We ran DFT (PBE) on ordered Ba$_{0.5}$Sr$_{0.5}$Al$_4$ (Cmmm) (-1.6% uniaxial strain along [100]) and found that its lowest optical phonon at the zone centre (negative if imaginary) is 74.36 cm⁻¹.
When BiPb (C2/m) (+0.5% uniaxial strain along [100]) is calculated with DFT (PBE), the longest distance from Pb to its first shell of neighbours is 3.414 Å and the mean transverse strain is -0.229 %.